Simulation summary

compound	system	functional	remark	shortest O_ads–Zr_surf bond distance [angstrom]	shortest Ti_ads–O_surf bond distance [angstrom]	shortest O-H···O hydrogen bond length, from surface H to acceptor O [angstrom]	maximum change in Ti–O bond length upon adsorption [angstrom]	maximum change in C–O bond length upon adsorption [angstrom]
Ti(OMe)4 adsorbed on hydroxylated monoclinic ZrO2(-111), with 4.5 bridging OH per nm²	coverage 0.75 per nm², intact	r2SCAN+rVV10	a bond of the surface opens	2.19	2.03	1.65	0.167	0.020